DFT results

compound	system	functional	remark	result
amorphous Si3N4, surface groups: 4.3 NH2/nm² + 4.3 NH/nm²	reaction N-H* + HfCp(NMe2)3 → N-Hf(C5H5)(NMe2)2* + HNMe2 (HfCp(NMe2)3 = (cyclopentadienyl)tris(dimethylamido)hafnium) at a full inhibitor layer of acetylacetone (enol) (bound by Hacac + NH2* → C5H7O2* + NH3; 3.4 per nm²), 1.16 nm² cell, gas at 10 Pa	transition-state theory on HSE06-D3(BJ)//r2SCAN+rVV10	not checked against measurements; from a constrained structure, not a true saddle; its edge-sharing tetrahedra may be unusually reactive; one patch of a glass that a learned potential made; the slab has a lower form; with estimated vibrations	base-10 logarithm of the unimolecular rate constant from the adsorbed state in s⁻¹ at 250 °C -65.5
amorphous SiO2 with 4.1 OH per nm²	reaction O-[C3H9Si]* + MoO2Cl2 → O-MoOCl2(O[C3H9Si])* at a full inhibitor layer of hexamethyldisilazane (bound by SiMe3(NHSiMe3) + H* → SiC3H9* + SiC3H11N; 2.8 per nm²), 1.45 nm² cell, gas at 10 Pa	transition-state theory on HSE06-D3(BJ)//r2SCAN+rVV10	not checked against measurements; one patch of a glass that a learned potential made; the slab has a lower form; with estimated vibrations	base-10 logarithm of the unimolecular rate constant from the adsorbed state in s⁻¹ at 400 °C 0.0
a-Al2O3 with a surface OH coverage of 7.2 per nm²	reaction O-H* + Mo(MeCp)(CO)2(NO) → O-Mo(CO)2(NO)* + MeCpH (Mo(MeCp)(CO)2(NO) = dicarbonyl(methylcyclopentadienyl)(nitrosyl)molybdenum) at a full inhibitor layer of bis(dimethylamino)dimethylsilane (bound by SiMe2(NMe2)2 + H* → SiC4H12N* + C2H7N; 1.8 per nm²), 1.11 nm² cell, gas at 10 Pa	transition-state theory on HSE06-D3(BJ)//r2SCAN+rVV10	not checked against measurements; an unconfirmed saddle; one patch of a glass that a learned potential made; the slab has a lower form; with estimated vibrations	base-10 logarithm of the unimolecular rate constant from the adsorbed state in s⁻¹ at 250 °C -10.2
hydroxylated monoclinic ZrO2(-111), with 4.5 bridging OH per nm²	reaction C3H9Si* + H2 → C3H10Si + H* at a full inhibitor layer of (dimethylamino)trimethylsilane (bound by SiMe3(NMe2) + H* → SiC3H9* + C2H7N; 3.0 per nm²), 1.33 nm² cell, gas at 10 Pa	transition-state theory on rev-vdW-DF2//r2SCAN+rVV10	r2SCAN+rVV10 missed its lab check on layers' densities and losses; with estimated vibrations	base-10 logarithm of the unimolecular rate constant from the adsorbed state in s⁻¹ at 250 °C -11.3
bare W(110) slab	reaction [C5H14NSi]* + MoCp2H2 → H* + [C5H14NSi]MoH(C5H5)2* (MoCp2H2 = bis(cyclopentadienyl)dihydridomolybdenum) at a full inhibitor layer of (dimethylamino)trimethylsilane (bound by SiMe3(NMe2) → SiC5H14N* + ½ H2; 2.0 per nm²), 1.48 nm² cell, gas at 10 Pa	transition-state theory on optB88-vdW//r2SCAN+rVV10	not checked against measurements; a structure isn't fully relaxed; from a constrained structure, not a true saddle; with estimated vibrations	base-10 logarithm of the unimolecular rate constant from the adsorbed state in s⁻¹ at 250 °C -28.8
bare Ru(10-10) slab	reaction aniline → NHPh* + H* (by N-H scission), 0.92 nm² cell, gas at 10 Pa	transition-state theory on rev-vdW-DF2//r2SCAN+rVV10	this method missed its lab check on sticking probabilities; its electronic state is in doubt; r2SCAN+rVV10's magnetism here may be an artefact; with estimated vibrations	base-10 logarithm of the unimolecular rate constant from the adsorbed state in s⁻¹ at 250 °C 5.9
clean TiN(100)	reaction MeSH → CH3S* + H* (by C-H scission, with the H going to the surface's N; MeSH = methanethiol), 1.16 nm² cell, gas at 10 Pa	transition-state theory on rev-vdW-DF2//r2SCAN+rVV10	this method missed its lab check on sticking probabilities; with estimated vibrations	base-10 logarithm of the unimolecular rate constant from the adsorbed state in s⁻¹ at 250 °C 1.6
amorphous HfO2 with 6.7 OH per nm²	reaction O-[C6H11]* + Ru(EtCp)2 → O-Ru(EtCp)* + [C6H11]EtCp (Ru(EtCp)2 = bis(ethylcyclopentadienyl)ruthenium) at a full inhibitor layer of 3-hexyne (bound by hexyne + H* → C6H11*; 2.5 per nm²), less one molecule per cell,, 1.19 nm² cell, gas at 10 Pa	transition-state theory on HSE06-D3(BJ)//r2SCAN+rVV10	not checked against measurements; crowded by its periodic images; one patch of a glass that a learned potential made; with estimated vibrations	base-10 logarithm of the unimolecular rate constant from the adsorbed state in s⁻¹ at 250 °C -24.0